Computed values

crystal, functional, calculated band gap [eV]
chalcopyrite GaAlN2, DFT-PBE, 2.70